Computed values

monoclinic RbC3O3 [No. 12], neutral O vacancy defect (VO) (site 2 of 2), 28-atom supercell | PBEsol | strong optical absorption onset E_onset at 10 μm⁻¹ 1.370 eV | reflectance at 589 nm 9.447 % | optical constant n at 589 nm 1.517 | imaginary refractive index (589 nm) 0.605 | optical constant n at 193 nm 1.518 | imaginary refractive index (193 nm) 0.176
orthorhombic ordered In0.5Ga0.5As0.375Sb0.625 [No. 25], neutral Sb vacancy defect (VSb) (site 5 of 5), 32-atom supercell | r2SCAN | avg. 1NN radial relaxation around the defect (+ outward, − inward) -0.102 Å | greatest distance moved by any host atom 0.811 Å
monoclinic CuIn3(110) surface [No. 11], t_film = 7.1 Å | HSE06 (remark: doubtful: it includes the strain energy of another functional's geometry) | γ_surf 0.54 J/m²
PtZnIn, thin (110)-oriented layer, around 11 angstroms thick, outermost indium swapped out for gallium | MS0 | calculated bandgap energy 0.00 eV
tetragonal Y4InSe3 [No. 139] | PBEsol | lowest zone-center optical phonon frequency (negative if imaginary) 71.47 cm⁻¹
Ti4Pd4Au3 [I4/mmm], (101) surface, 9.9 Å film | GAM (remark: doubtful: it includes the strain energy of another functional's geometry) | γ_surf 2.04 J/m²
hexagonal Y6GaSn2(10-10) surface [No. 189], t_film = 21.3 Å | PBEsol | calculated bandgap energy 0.00 eV
tetragonal Ru3CoAl4 [No. 123] | v2-sregTM | density of states N(E) averaged over approximately EF ± 0.4 eV 0.681 states/eV per atom
Ta7Mo [P4/mmm], Re substituting for Mo, 1 in 4 | r2SCAN | energy of substitution -0.71 eV
Hg2ZnSTe2 [P3m1] | HSE06 | calculated energy of the lowest unoccupied state relative to the highest occupied state 0.081 eV
orthorhombic ScNb2B4(010) surface [No. 71], t_film = 6.7 Å | HSE06 | density of states N(E) averaged over approximately EF ± 0.2 eV 0.460 states/eV per atom
LaRu2B2, thin (010)-oriented layer, around 9 angstroms thick, outermost lanthanum swapped out for yttrium | HSE06 | density of states N(E) averaged over approximately EF ± 0.2 eV 0.331 states/eV per atom
trigonal ordered In0.25Ga0.5Al0.25Se [No. 156] | r2SCAN+D3(BJ) | a-axis lattice constant 3.810 Å | length of lattice vector c 32.86 Å
MgAgF4 [P21/c], (001) surface, 10.8 Å film | LDA | calculated bandgap energy 0.00 eV
trigonal La3Bi2Se(10-10) surface [No. 164], t_film = 11.7 Å | PET-OMat-S (machine-learned potential) | γ_surf 0.99 J/m²
monoclinic ordered Mo0.75W0.25Pt2 [No. 12] | r2SCAN | volumetric mass density 18.54 g cm⁻³ | average nearest-neighbor distance ⟨dNN⟩ 2.729 Å | a-axis lattice constant 9.191 Å | cell parameter along the b axis 8.314 Å | length of lattice vector c 4.830 Å | conventional unit-cell parameter β 99.42 degrees